Simulation summary

compound  system  method  remark  result
Br-terminated Si(001)-(2×1) except at the reaction site  reaction Si2H6(g) → Si2H5* + H* (dissociative adsorption) at the two atoms of one dimer (bare Si and bare Si), 2.36 nm² cell  RPBE//r2SCAN+rVV10  not checked against measurements  reactant adsorption energy (negative if bound) 0.24 eV; reaction energy ΔE, separated reactants → product -1.42 eV
α-cristobalite SiO2(101) with 4.9 single silanols per nm²  reaction O-H* + P(NMe2)3 → O-P(NMe2)2* + HNMe2 (first ligand exchange), 1.63 nm² cell  ωB97M-V//r2SCAN+rVV10  not checked against measurements  reactant adsorption energy (negative if bound) -0.92 eV; overall reaction energy, from separated reactants to separated products -0.86 eV; overall reaction energy at the best site found, separated reactants to separated products -1.00 eV; reaction energy from separated reactants to adsorbed products, before desorption -1.05 eV; product desorption energy 0.18 eV